compound & space group & case & theory & remark & electron affinity [eV] & lab value \\
\hline
SnPt2S6 & - & Br_S center (next to 1 Pt and 2 Sn) in a sheet, 1 in every 18 substituted & HSE03 & - & 4.5 & - \\
Mg5ZnO6 & - & (100) film, about 13 Å thick & HSE06@PBE & - & 1.6 & - \\
MnSeO3(100) & Pnma & 9.0 Å thin film & r2SCAN meta-GGA & not the ground state & 3.8 & - \\
monoclinic Cu2GeS3(010) & - & 11.1 Å thin film & DFT (PBEsol) & - & 4.6 & - \\
ordered Mg0.5Zn0.5O(11-20) & R3m & 8.1 Å thin film & DFT (PBEsol) & - & 3.7 & - \\
1T-SnSe2 & - & two-dimensional crystal, 3L & HSE06@PBE & - & 5.1 & SnSe2 (P-3m1): electron affinity 5.18 eV (n-type) \\
rock-salt PbSe & Fm-3m & (110) surface, 8.7 Å film & DFT-LDA & - & 3.9 & PbSe (Fm-3m): electron affinity 4.2 eV \\
cubic ZrOS(001) & - & 8.5 Å thin film & RPBE & - & 2.8 & - \\
ordered Sn0.25Si0.75(11-20) & P3m1 & 4.0 Å slab, dangling bonds saturated with H & r2SCAN meta-GGA & - & 2.7 & - \\
TaNbO5 & Cm & (010) surface, 5.8 Å film & DFT (PBEsol) & - & 3.7 & - \\
ordered Ga0.5Al0.5N(11-20) & P3m1 & 6.3 Å thin film & PBE+D4 & - & 3.5 & - \\
Al4BSb5(100) & Imm2 & 4.2 Å thin film & DFT (PBEsol) & - & 3.9 & - \\
alpha-NaS(10-10) & P-62m & 17.7 Å thin film & DFT (PBE) & - & 3.4 & - \\
ScTaO4(010) & P-1 & 15.3 Å thin film & HSE06 hybrid DFT & - & 1.2 & - \\
ferroelectric LiNbO3 & R3c & (11-20) surface, 10.3 Å film & HSE06@PBE & - & 3.1 & LiNbO3 (R3c): electron affinity 1.5 eV \\
ordered Ge0.5Si0.5O2(100) & Pmn21 & 4.2 Å thin film & PBE+D3(BJ) & - & 7.0 & - \\
TlGaSSe & P3m1 & two-dimensional crystal, 1L nanosheet & PBE+D3(BJ) & doubtful & 4.6 & - \\
ordered Mg0.5Cd0.5Se(110) & I-42d & 17.0 Å thin film & DFT (PBEsol) & - & 4.3 & - \\
YIn2GaN4(010) & Cm & 7.1 Å thin film & DFT (PBE) & - & 3.6 & - \\
SrCaTi2O6 & - & (100) film, about 8 Å thick, with S for the outermost O & PBE0+D3(BJ) & - & 5.0 & - \\
InAlO3 & R3c & (11-20) surface, 7.7 Å film & optB88-vdW & - & 5.0 & - \\
As2SSe2 & - & two-dimensional crystal & rSCAN & doubtful & 4.2 & - \\
ordered Sc0.5Al0.5N(110) & P4/mmm & 6.4 Å thin film & DFT-LDA & - & 2.6 & - \\
wurtzite AlAs(10-10) & P63mc & 13.9 Å thin film & HSE06@PBE & - & 3.6 & AlAs (F-43m): electron affinity 3.5 eV (approximate value) \\